compound & space group & system & method & remark & result \\
\hline
amorphous InGaO_x (In/Ga = 3/1) & - & Ga atom (bonded to 5 O; 3.76 Å from the defect) at an O vacancy (charge 0; the missing O was bonded to 3 In and 1 Ga; nearest metals In at 1.8 Å, In at 2.0 Å, Ga at 2.1 Å, In at 2.7 Å and Ga at 3.7 Å) & HSE06 on r²SCAN geometries & such values missed their lab check; a learned potential made the glass; it may ionize in a larger cell & quadrupole coupling C_Q of ⁷¹Ga 9.4 MHz \\
bare MgO(100) & - & reaction MgCl2(NMe3)* + 2 H* (on O) → Mg vacancy holding 2 H + MgCl2(NMe3)(g) at a top Mg atom (originally bonded to 5 O), 1.41 nm² cell & HSE06-D3(BJ)//r²SCAN+rVV10 & not checked against measurements; a state may be metastable & desorption energy of the etch product 3.31 eV \\
amorphous GaZnO_x (Ga/Zn = 2/1) & - & O atom (neighbours Ga at 1.86 Å (which has 4 O), Ga at 1.87 Å (4 O), Ga at 1.88 Å (4 O)), pristine structure from quench run 8, 1 eV line broadening, absolute energy scale set by the measured peak of ZnO & LAK with a full core hole on r²SCAN geometries & such values missed their lab check; a learned potential made the glass & onset of the O K-edge absorption (where the cross-section reaches 0.25 Mb) 533.36 eV; centroid of the O K-edge absorption (over 528 to 548 eV) 538.82 eV; peak energy of the O K-edge absorption (1st of 2 peaks) 536.6 eV; peak energy of the O K-edge absorption (2nd of 2 peaks) 542.4 eV \\
GaAl7N8 & Cm & interstitial Mn, an ordered alloy & DFT (r2SCAN) & - & distance from the Mn atom to its nearest neighbour, N (charge +4) 1.83 Å; distance from the Mn atom to its nearest neighbour, N (charge +3) 1.98 Å; distance from the Mn atom to its nearest neighbour, N (charge +1) 2.13 Å; distance from the Mn atom to its nearest neighbour, N (charge 0) 1.89 Å; distance from the Mn atom to its nearest neighbour, N (charge -2) 1.88 Å \\